{"formula": "orthorhombic niobium germanide NbGe₅", "sg": "Pmma, #51", "xc": "r2SCAN meta-GGA", "mean atomic volume [Å³/atom]": 19}